First-principles data

CaY3H6 [No. 166] was studied in r2SCAN meta-GGA, where its first-stage gravimetric H2 release capacity equals 1.93 %. K2LiRhH6 [No. 225] was studied in r2SCAN meta-GGA, where its first-stage gravimetric H2 release capacity equals 2.74 %.